According to r2SCAN+rVV10, a surface Si atom (bonded to 3 O, and to F of the adsorbate; 2.3 Å below the adsorbate-free surface's top heavy atom) beside reacted NF3 (split into CH3F2N (with CH3 from the slab, with no bond to the surface) and F (on Si)) on α-cristobalite SiO2(101) with 4.9 Si-CH3 per nm² (coverage 0.61 per nm²) (remark: other products may be lower) has a Si–O bond length of 1.60 angstrom and a r(Si_surf–F_ads) of 1.59 angstrom.

According to r2SCAN+rVV10, a surface Si atom (bonded to O and 2 Ge, and to O of the adsorbate; 1.2 Å below the adsorbate-free surface's top heavy atom) beside reacted O3 (split into 3 × O (on Si)) on Si0.5Ge0.5(100) with OH and H coadsorbed at the Si and Ge sites, respectively, of every dimer, on alternate sides of the row (at a coverage of 0.82/nm²) (remark: one random arrangement of the alloy; other products may be lower) has a Si–O bond length of 1.64 angstrom, a distance from Si to its nearest bonded Ge neighbour of 2.39 angstrom, a longest Si-Ge bond distance of 2.44 angstrom and a r(Si_surf–O_ads) of 1.64 angstrom.